r²SCAN+rVV10 run on a-SiO2 slab with 4.1 surface OH per nm², tris(acetylacetonato)ruthenium adsorbed on a full inhibitor layer of acetic acid (bound by AcOH + OH* → C2H3O2* + H2O; 3.4 per nm²), slab cell with a surface area of 1.45 nm² (remark: crowded by its periodic images; one patch of a glass that a learned potential made; the slab has a lower form) finished: smallest separation between an O atom of the molecule and an H atom of an inhibitor = 2.11 Å, precursor Ru height relative to the top of the undisturbed layer (highest heavy atom) = 0.4 Å, net Bader charge of the adsorbed molecule = 0.04 e